DFT results

cubic Cu3AsS4 (P-43m), Na_As defect, 1 in 4 | SevenNet-l3i5 (machine-learned potential) | substitution energy -0.33 eV